First-principles data

Sc5RhIr4 in P4/mmm by DFT (r2SCAN) => reflectance (450 nm) 31 %, reflectance (550 nm) 54 %, reflectance (633 nm) 65 %, reflectance (650 nm) 67 %
Nd5Co19B6 in P6/mmm by DFT (r2SCAN) => absorption of a small sphere in water (400 to 700 nm) 14 μm²/μm³, absorption of a small sphere in water (700 to 1350 nm) 4.2 μm²/μm³
NaTlFe2I8 in C2/m by r²SCAN+U+rVV10 => sizes of spin moments (with spin-orbit coupling, Fe) 3.81 μB
Sr2Mg2Au in C2/c by DFT (r2SCAN) => mean Bader basin volume (Sr) 24.3 Å³, mean Bader basin volume (Mg) 25.6 Å³, mean Bader basin volume (Au) 54.2 Å³